Calculated properties

Sr2Ag2Pd2ZnGe3 (P-4m2), 1:1 superlattice by PET-OMAD-S (machine-learned potential) -> formation energy from the elements -0.53 eV atom⁻¹